formula & symmetry & case & theory & remark & result & observed \\
\hline
BiSbS3 & C2/m & - & TPSS & - & hole effective mass (harmonic mean over directions) 1.835 mₑ & - \\
HfZr3Se8 & P-4m2 & - & LDA & doubtful: the gap is so narrow that the bands may be inverted & hole effective mass (harmonic mean over directions) 0.224 mₑ & - \\
Hf2PbSiO8 & I-4m2 & - & PBEsol & - & hole effective mass (harmonic mean over directions) 1.443 mₑ & - \\
silver copper bromide AgCu2Br3 & Cmcm & - & r2SCAN & doubtful & hole effective mass (harmonic mean over directions) 6.742 mₑ & - \\
Ga2Al2SbPAs2 & Aem2 & (010) plane strained biaxially by -4.5% & mBJ & - & hole effective mass (harmonic mean over directions) 0.257 mₑ & - \\
cubic pyrochlore Y2Ge2O7 & - & +2.4% [111] uniaxial strain & LAK & - & hole effective mass (harmonic mean over directions) 1.667 mₑ & - \\
8H-ZnS & P63mc & +1.2% biaxial strain in the (0001) plane & PBEsol & - & hole effective mass (harmonic mean over directions) 0.362 mₑ; elastic strain energy 2.421 meV atom⁻¹; average of the two in-plane principal stresses (tension taken as positive) 1.833 GPa & unstrained ZnS (phase not stated): hole mass = 0.58 m_e \\
lanthanum bismuth aluminum oxide LaBi2AlO6 & Pmn2_1 & - & r2SCAN & doubtful & hole effective mass (harmonic mean over directions) 1.478 mₑ & - \\
strontium lead titanium oxide SrPbTi2O6 & P4/mmm & (001) plane strained biaxially by -3% & PBEsol & - & hole effective mass (harmonic mean over directions) 0.686 mₑ; elastic strain energy 28.36 meV atom⁻¹; average of the two in-plane principal stresses (tension taken as positive) -13.12 GPa & - \\
rutile GeO2 & - & (001) plane strained biaxially by +1% & PBE+D3(BJ)-ATM & - & hole effective mass (harmonic mean over directions) 1.351 mₑ; elastic strain energy 1.941 meV atom⁻¹; average of the two in-plane principal stresses (tension taken as positive) 3.166 GPa & - \\
B12PbSn & P4/mmm & - & PBEsol & doubtful & hole effective mass (harmonic mean over directions) 0.405 mₑ & - \\
Pb5S2Se2Te & I4mm & - & PBE & - & hole effective mass (harmonic mean over directions) 0.191 mₑ & - \\
Ge2ZrSiO6 & Amm2 & - & SCAN & - & hole effective mass (harmonic mean over directions) 0.879 mₑ & - \\
tantalum vanadium oxide TaVO5 & P2_1/m & -1% [100] uniaxial strain & PBE & - & hole effective mass (harmonic mean over directions) 2.412 mₑ & - \\
LaLuO3 & R-3c & at 8 GPa & revPBE+D3(BJ) & - & hole effective mass (harmonic mean over directions) 0.950 mₑ & - \\
ScPO4 & I-4 & - & r2SCAN & doubtful & hole effective mass (harmonic mean over directions) 2.075 mₑ & - \\